ZnVO3 [Cmcm, no. 63]
functional: GGA-PBEsol
mean atomic volume: 13.8 Å3/atom

ThMoB4 [Cmmm, no. 65]
functional: GGA-PBE
net magnetization: 0.00 Bohr magnetons per atom

Ca2LaTl [I-4, no. 82]
functional: r2SCAN+rVV10
mean atomic volume: 35.6 Å3/atom

Ni2BeSi2 [P-3m1, no. 164]
functional: GGA-PBEsol
mean atomic volume: 11.2 Å3/atom